First-principles data

Crystal; Space group; Case; Theory; Remark; Result
YPtMn; Pmma; -; PET-OMat-S (machine-learned potential); "not the ground state; doubtful: it relaxed to a cell whose proportions differ from the given one's by over 8%"; bulk modulus 67 GPa
InCuTiCl₆; P312; -0.75% equibiaxial strain in (0001); PET-OMAD-S (machine-learned potential); -; "E_strained − E_unstrained 0.357 meV per atom; half-trace of the in-plane stress tensor (compression negative) -0.293 GPa"